SnTeSe, sheet; DFT (PBEsol); work function φ 5.16 eV
palladium niobium telluride (PdNb2Te6), two-dimensional crystal; DFT-LDA; work function φ 4.97 eV
TaS2 (tantalum disulphide), two-dimensional crystal; rev-vdW-DF2; work function φ 6.11 eV
NbW2S5Se, sheet; DFT (PBE) (remark: doubtful); work function φ 5.76 eV
VRe2S4Se2, two-dimensional crystal, ε_biax = +4% in plane; DFT (PBE) (remark: doubtful); work function φ 4.32 eV
Ga3Tl3Se2STe3, two-dimensional crystal; DFT (PBE) (remark: doubtful); work function φ 4.53 eV
TaSnSe4, sheet, +2% biaxial strain in its plane; AM05; work function φ 5.42 eV
CdO (cadmium monoxide), two-dimensional crystal, ε_biax = +2.4% in plane; PBE+D3(BJ); work function φ 4.31 eV
ReSeTe, sheet; DFT (PBE) (remark: doubtful); work function φ 3.54 eV
SnCuO2, sheet; DFT (PBEsol) (remark: doubtful); work function φ 5.36 eV
Fe2PCl, two-dimensional crystal; vdW-DF-cx (remark: doubtful); work function φ 5.55 eV
Tl2PbGeTe2, two-dimensional crystal, uniaxial Δa/a_0 = -1.2%, with a the shortest lattice vector; DFT (PBEsol); work function φ 5.14 eV
MoWTe2S2, two-dimensional crystal, ε_biax = +1.2% in plane; DFT (PBE); work function φ 4.88 eV
zirconium titanium selenide (ZrTiSe4), two-dimensional crystal, ε_biax = +1% in plane; DFT (PBEsol) (remark: doubtful: the k-mesh, or the interpolation on it, may be too coarse); work function φ 5.31 eV
Sn2TeS2Se, two-dimensional crystal; DFT (PBE) (remark: doubtful); work function φ 5.26 eV
molybdenum rhenium sulfide (MoReS4), two-dimensional crystal, ε_biax = -3% in plane; DFT (PBE); work function φ 4.40 eV
TiSTe, two-dimensional crystal, ε_biax = -2% in plane; RPBE (remark: doubtful); work function φ 5.07 eV
WHfS2Se2, two-dimensional crystal; HSEsol (remark: doubtful: this k-mesh is coarse for a metal); work function φ 5.29 eV
CuSr2O2I2, two-dimensional crystal, ε_biax = +0.5% in plane; DFT (PBEsol); work function φ 6.31 eV
yttrium vanadium sulfide (YVS6), two-dimensional crystal, ε_biax = +4.8% in plane; r²SCAN+rVV10 (remark: doubtful); work function φ 6.44 eV
WS2, sheet; DFT (PBE); work function φ 4.89 eV
ZnIn2S4 (zinc thioindate), two-dimensional crystal, ε_biax = -1.2% in plane; DFT (PBEsol) (remark: doubtful); work function φ 4.40 eV
TiSe2, sheet; r²SCAN+rVV10; work function φ 5.42 eV
AuF2 (gold(II) fluoride), two-dimensional crystal; rVV10; work function φ 6.28 eV
vanadium tin sulfide (VSn3S8), two-dimensional crystal; DFT (PBE) (remark: doubtful); work function φ 6.33 eV
MoTiSeTe3, two-dimensional crystal, at the lattice parameters of WMoSeTe3; DFT (PBEsol) (remark: doubtful); work function φ 5.06 eV
WSe2, sheet, on the lattice of TiSe2; r²SCAN+rVV10; work function φ 4.61 eV
SiGeS2Se2, two-dimensional crystal; PBE+D3(BJ) (remark: doubtful); work function φ 5.52 eV
zirconium tin telluride (ZrSnTe4), two-dimensional crystal; DFT (PBEsol); work function φ 5.20 eV
WTiSe3Te, sheet; DFT-LDA (remark: doubtful); work function φ 5.69 eV
Nb2S3Se, two-dimensional crystal; DFT (PBEsol) (remark: doubtful); work function φ 5.89 eV
MoNbS3Se, two-dimensional crystal, ε_biax = -0.5% in plane; DFT-LDA (remark: doubtful); work function φ 6.20 eV